1. AgZnPO4(100) slab in I-4, tetragonal, slab thickness = 7.7 Å: HSEsol conduction band minimum below the vacuum level 4.2 eV
2. L10 NiFe in P4/mmm, tetragonal: PBEsol+DMFT largest long-lived d-shell local moment in the paramagnetic state 2.235 μB, largest equal-time local magnetic moment of any d shell 2.586 μB
3. AgAuSn in F-43m, cubic: r2SCAN DOS near EF (about ±0.2 eV) 0.361 states/eV per atom, mean Fermi velocity ⟨vF⟩ 11.45 10⁵ m/s
4. La3Co3Ni3As5P in P2, monoclinic, dopants on mutually distant sites: r2SCAN+rVV10 (remark: doubtful: the reference from which the result counts may be unsound) defect pairing energy (negative when pairing is favourable) 0.158 eV